Calculated properties

formula  symmetry  system  theory  remark  result
Ni₅V  #65  -  HSE06  -  lowest zone-center optical phonon frequency (negative if imaginary) 168.9 1/cm
AlCo₂Mn  #225  (001)-plane biaxial strain: +1.6%  PBEsol  -  mean density of states in a window of roughly ±0.2 eV centred on EF 0.563 states/eV per atom; Fermi velocity averaged over the Fermi surface 1.576 10⁵ m/s; DOS spin polarization near EF 80.29 %; maximum site-projected spin moment 2.604 Bohr magnetons; strain energy per atom 4.845 meV atom⁻¹; direction-averaged in-plane stress σip (positive for tension) 4.314 GPa
BiHgKF₆  #174  -  SevenNet-l3i5 (machine-learned potential)  -  cell volume per atom 14.8 Å^3/atom
NbZrN₂  #174  using the ZrWN₂ cell parameters  PBEsol  -  resistivity ρ at 300 K 73.4 uOhm cm
Pd₂CaSb  #166  -  r2SCAN  -  cell volume per atom 21.6 Å^3/atom
SbSeBr  P63mc  -  LDA  -  formation energy -0.55 eV/atom
GaInP₂  #156  at 1.5 gigapascals  r2SCAN  -  ΔV/V0 -1.885 %
Rb2NaGaI4  P2/m  -  r2SCAN+SOC  -  formation energy -1.39 eV/atom
TaSiCSn  R3m  -  PBEsol  -  formation energy 0.70 eV/atom
TiZr₂HfO₈  #111  (100)-plane biaxial strain: +0.5%  PBEsol  without LO-TO splitting  highest phonon wavenumber at q = 0 (without LO–TO splitting) 723 1/cm
Zr₂HfS₄Se₂  #164  -  HSE06+D3(BJ)  -  CBM effective mass 0.54 m₀
27R-silicon carbide  #160  [11̄00] axis strained uniaxially by -3%  MACE-MPA-0 (machine-learned potential)  -  strain energy per atom 12.20 meV atom⁻¹; uniaxial stress (+ tensile, − compressive) -12.35 GPa
CdGaSbTe  R3m  -  HSE06  -  cell volume per atom 31.9 Å^3/atom
Sr3Se2Te  P-3m1  -  SOGGA  -  cell volume per atom 31.6 Å^3/atom
Co₂RuFeZr₂Sc₂  #107  (001)-plane biaxial strain: +2.4%  AM05  -  mean density of states in a window of roughly ±0.2 eV centred on EF 0.430 states/eV per atom; strain energy per atom 17.38 meV atom⁻¹; direction-averaged in-plane stress σip (positive for tension) 7.476 GPa
FeMn₂Si  #216  -  HSE06  not the ground state; doubtful  formation energy 0.14 eV/atom